Computed values

[r2SCAN+rVV10] WPI (space group P63mc), sheet, 2 layers: density of states within about 0.2 eV of the Fermi level = 0.477 states/eV per atom
[PBE+rVV10L] face-centered cubic technetium (001), film thickness 15.5 Å: density of states within about 0.2 eV of the Fermi level = 1.161 states/eV per atom
[DFT (PBEsol)] C54 titanium disilicide (001) (space group Fddd), film thickness 6.4 Å: density of states within about 0.2 eV of the Fermi level = 0.879 states/eV per atom
[r2SCAN meta-GGA] Heusler MnRh2Ge (space group Fm-3m), (110) surface, 8.5 Å film: density of states within about 0.2 eV of the Fermi level = 0.464 states/eV per atom, spin polarisation near the Fermi level = 12.97 %, largest spin moment on one atom = 4.141 μB